Calculated properties

Q: What does r2SCAN give for Sr3H5F in Cmcm?
A: The effective electron mass in the b direction is 0.49 m_e, the electron mass parallel to the c-axis is 0.51 m_e and the electron m* (∥ a) is 0.75 m_e.

Task: estimate the r2SCAN+U+rVV10 result for Cs₂MoI₄Cl₂ in No. 2.
Answer: electron effective mass at 13° from [1−10] 0.55 m_e, electron effective mass at 22° from [110] 1.6 m_e and m_e* at 12° from the ab-plane normal 13 m_e

Q: What does r2SCAN+rVV10 give for CuNpCl6 in C2/m?
A: The electron effective mass at 5° from [101] is 9.2 m_e and the effective electron mass in the b direction is 9.3 m_e.

Task: estimate the r2SCAN+rVV10 result for CH3KN2O in Pbca.
Answer: electron m* (∥ a) 0.65 m_e, electron mass parallel to the c-axis 0.71 m_e and effective electron mass in the b direction 0.91 m_e

Task: estimate the r2SCAN+U result for SrNi₂Sn₂O₇ in No. 139.
Answer: effective mass of electrons in the (001) plane 0.29 m_e and electron mass parallel to the c-axis 0.39 m_e

Task: estimate the r2SCAN+rVV10 result for Pt₂SnO₆ in No. 12.
Answer: m_e* at 30° from the ab-plane normal 0.84 m_e, effective electron mass in the b direction 1.2 m_e and electron effective mass at 6° from [10−1] 1.7 m_e

Q: What does r2SCAN+rVV10 give for RbNpBr6 in C2/m?
A: The electron effective mass at 10° from [10−1] is 1.9 m_e and the m_e* at 22° from the ab-plane normal is 3.2 m_e.

Task: estimate the r2SCAN+rVV10 result for C₁₈H₉BO₃ in No. 15.
Answer: electron mass parallel to the c-axis 1.6 m_e, effective electron mass in the b direction 2.1 m_e and m_e* (⊥ bc) 32 m_e

Task: estimate the r2SCAN+rVV10 result for KBaAs in P63/mmc.
Answer: effective mass of electrons in the (001) plane 0.47 m_e and electron mass parallel to the c-axis 0.25 m_e

Task: estimate the r2SCAN result for Ba₂HfF₈ in No. 62.
Answer: effective electron mass in the b direction 4.0 m_e, electron m* (∥ a) 22 m_e and electron mass parallel to the c-axis 42 m_e

Q: What does r2SCAN+rVV10 give for La₂Te₂S in No. 36?
A: The electron m* (∥ a) is 0.36 m_e, the electron mass parallel to the c-axis is 0.87 m_e and the effective electron mass in the b direction is 1.0 m_e.

Q: What does r2SCAN give for LaGaZrO₅ in No. 15?
A: The effective electron mass in the b direction is 0.55 m_e, the m_n* at 6° to the bc-plane normal is 0.72 m_e and the effective mass m_n* for electrons 6° away from the c axis is 0.78 m_e.

Task: estimate the r2SCAN result for Ba₂RuO₃ in No. 71.
Answer: electron m* (∥ a) 0.67 m_e, effective electron mass in the b direction 1.0 m_e and electron mass parallel to the c-axis 28 m_e

Task: estimate the r2SCAN+rVV10 result for PbSe2 in Pnnm.
Answer: electron mass parallel to the c-axis 0.48 m_e, effective electron mass in the b direction 0.70 m_e and electron m* (∥ a) 0.76 m_e

Task: estimate the r2SCAN result for Ho₂O₂Se in No. 164.
Answer: effective mass of electrons in the (001) plane 0.58 m_e and electron mass parallel to the c-axis 0.78 m_e

Task: estimate the r2SCAN result for Al2GeO4F2 in Pnma.
Answer: electron mass parallel to the c-axis 0.44 m_e, electron m* (∥ a) 0.47 m_e and effective electron mass in the b direction 0.49 m_e

Q: What does r2SCAN+U give for SnV2WO8 in Cmmm?
A: The electron mass parallel to the c-axis is 0.57 m_e, the effective electron mass in the b direction is 0.93 m_e and the electron m* (∥ a) is 1.6 m_e.

Q: What does r2SCAN give for B-Ta2O5 in C2/c?
A: The effective mass m_n* for electrons 4° away from the c axis is 2.3 m_e, the effective electron mass in the b direction is 2.9 m_e and the m_n* at 4° to the bc-plane normal is 3.1 m_e.

Task: estimate the r2SCAN+rVV10 result for CsGdSe₄ in No. 125.
Answer: effective mass of electrons in the (001) plane 0.38 m_e and electron mass parallel to the c-axis 2.9 m_e

Task: estimate the r2SCAN result for Sn₁₅Os₃O₁₄ in No. 8.
Answer: effective electron mass in the b direction 0.70 m_e, m_n* at 8° to the bc-plane normal 1.0 m_e and effective mass m_n* for electrons 8° away from the c axis 3.2 m_e

Task: estimate the r2SCAN+rVV10 result for ReBrCl₃ in No. 12.
Answer: m_e* (⊥ bc) 2.5 m_e, electron mass parallel to the c-axis 2.6 m_e and effective electron mass in the b direction 9.0 m_e

Task: estimate the r2SCAN result for TlGeRuO₆ in No. 149.
Answer: effective mass of electrons in the (001) plane 2.6 m_e and electron mass parallel to the c-axis 2.5 m_e

Task: estimate the r2SCAN+rVV10 result for C₉H₈OS in No. 19.
Answer: electron m* (∥ a) 2.7 m_e, electron mass parallel to the c-axis 5.7 m_e and effective electron mass in the b direction 7.9 m_e

Q: What does r2SCAN give for Sr2NpO5(OH) in P1?
A: The effective mass of electrons at an angle of 2° to the crystallographic a axis is 26 m_e.

Q: What does r2SCAN give for Ca2Al2SiO7 in P21?
A: The electron mass parallel to the c-axis is 0.46 m_e, the effective electron mass in the b direction is 0.46 m_e and the m_e* (⊥ bc) is 0.53 m_e.

Q: What does r2SCAN+rVV10 give for Ba₃GeO in No. 140?
A: The effective mass of electrons in the (001) plane is 0.55 m_e and the electron mass parallel to the c-axis is 0.090 m_e.

Task: estimate the r2SCAN+rVV10 result for TlBr₄ in No. 12.
Answer: effective electron mass m*_e (∥ [101]) 1.2 m_e, effective electron mass in the b direction 2.1 m_e and electron effective mass at 16° from [10−1] 8.4 m_e

Q: What does r2SCAN+rVV10 give for MgPuBr₄ in No. 10?
A: The effective mass m_n* for electrons 2° away from the c axis is 0.43 m_e, the effective electron mass in the b direction is 0.46 m_e and the m_n* at 2° to the bc-plane normal is 1.9 m_e.

Q: What does r2SCAN+rVV10 give for In₃AsS₃ in No. 8?
A: The effective electron mass in the b direction is 0.12 m_e, the m_e* at 2° from the ab-plane normal is 0.15 m_e and the effective mass of electrons at an angle of 2° to the crystallographic a axis is 0.21 m_e.

Q: What does r2SCAN give for K₄OsO₄ in No. 12?
A: The effective electron mass in the b direction is 9.5 m_e, the effective mass of electrons at an angle of 8° to the crystallographic a axis is 15 m_e and the m_e* at 8° from the ab-plane normal is 30 m_e.

Q: What does r2SCAN+rVV10 give for Rb₂NaGaBi₂ in No. 72?
A: The electron mass parallel to the c-axis is 0.095 m_e, the electron m* (∥ a) is 0.098 m_e and the effective electron mass in the b direction is 0.13 m_e.

Task: estimate the r2SCAN+rVV10 result for Tl₂MnTi₂Se₆ in No. 12.
Answer: effective mass of electrons at an angle of 5° to the crystallographic a axis 0.62 m_e, m_e* at 5° from the ab-plane normal 1.6 m_e and effective electron mass in the b direction 2.2 m_e